B3LYP-D4/C-PCM with no outer waters gives Co(NH$_{3}$)$_{3}$(H$_{2}$O)$_{3}$³⁺ (aq) (singlet state, octahedral geometry) (remark: a species may have a lower form) a bond distance between Co and the ammonia nitrogen of 1.925 Å and a distance between cobalt and the coordinated water oxygen of 1.974 Å.